Formula	Symmetry	System	Theory	Remark	Result	measured
tetragonal Zn2Sr3Ba	P4mm	(110) surface, 5.5-Å-thick slab	PBEsol	-	work function φ 2.62 eV	-
monoclinic Ir3Ba2O8	C2/m	(110) surface, 16.7-Å-thick slab	r2SCAN+D3(BJ)-ATM	-	work function φ 3.47 eV	-
monoclinic InTlK2O4	P2/m	neutral In-on-Tl antisite defect (InTl), 32-atom supercell, referenced to the pure elements	AM05	doubtful: it includes the strain energy of another functional's geometry	formation energy E_f -2.24 eV	-
rhombohedral AuBa2P	R3m	(11-20) surface, 11.4-Å-thick slab	PBEsol	-	CBM depth below vacuum 2.23 eV	-
monoclinic SnGaBaSb3	P21/m	-	r²SCAN	-	cell length a 9.251 Å; b 4.516 Å; cell parameter along the c axis 9.711 Å	-
triclinic K2HZnSbS4	P-1	Sr-for-K substitution (SrK) (9-fold site), on 1 of 8 sublattice sites	HSE06	doubtful: a missing or small moment may come from starting with too little spin, or none	ΔE_sub -0.02 eV	-
orthorhombic Sc2S3	Fddd	Sn-for-Sc substitution (SnSc) (site 2 of 2), on 1 of 16 sublattice sites	r²SCAN	-	calculated width of the largest electronic gap close to E_F 0.660 eV; calculated energy of the lowest unoccupied state relative to the highest occupied state 0.000 eV	undoped Sc2S3 (Fddd): band gap = 2.8 eV
V5Co	Cmmm	(010) surface, 18.3 Å film	LDA	-	work function φ 4.57 eV	-
tetragonal Zn4Ni2Y	P42/mnm	(001) surface, 10.1-Å-thick slab	optPBE-vdW	-	density of states within about 0.2 eV of the Fermi energy 0.578 states/eV per atom	-
Cs2ThI6	P-3m1	-	MACE-MPA-0 (machine-learned potential)	-	formation enthalpy -1.60 eV per atom	-
hexagonal Al2O3	P63/mmc	(10-10) surface, 7.8-Å-thick slab	sX-LDA	-	CBM depth below vacuum 3.44 eV	Al2O3 (phase not stated): electron affinity = 1 eV
orthorhombic Ga2Ta3Zr	Fmm2	(110) surface, 4.5-Å-thick slab	HISS	-	calculated band-gap energy 0.00 eV	-
tetragonal Ni3Pd3FeMn	P4mm	Zn-for-Mn substitution (ZnMn), on 1 of 4 sublattice sites	PBEsol	-	density of states within about 0.4 eV of the Fermi energy 0.772 states/eV per atom; spin polarization near E_F -29.88 %; total magnetization of the cell 33.48 μ_B; largest local spin magnetic moment μ_spin 3.676 μ_B	-
pyrite-type PbO2	-	(110) surface, 5.7-Å-thick slab	PBEsol	-	surface energy γ 1.04 J/m^2	-
rhombohedral Hf2MgC	R-3m	(11-20) surface, 6.5-Å-thick slab	HSE06	doubtful: it includes the strain energy of another functional's geometry	surface energy γ 2.20 J/m^2	-
tetragonal La3Ba	P4/mmm	-	r2SCAN+SOC	-	formation enthalpy 0.08 eV per atom	-